Calculated properties

We ran r²SCAN+rVV10 with HSE06 band edges on manganese replacing thorium (Mn_Th) in ThNBr (#129) (in the growth that favours it most) (remark: further charges may be stable) and found that its defect formation enthalpy with the Fermi energy at midgap is 1.29 eV. When Ba on Y's site in Ba2YTaO6 (I4/m) (in the growth that favours it most) is calculated with r²SCAN with HSE06 band edges, the defect formation enthalpy with the Fermi energy at midgap is 0.67 eV. When an aluminum interstitial (Al_i) in GaAl2As3 (#9) (in the growth that favours it most) is calculated with r²SCAN with HSE06 band edges (remark: further charges may be stable), the defect formation enthalpy with the Fermi energy at midgap is 2.59 eV. We ran r²SCAN with HSE06 band edges on niobium replacing silicon (Nb_Si) in SiP2O7 (#176) (in the growth that favours it most) (remark: further charges may be stable) and found that its defect formation enthalpy with the Fermi energy at midgap is 1.23 eV.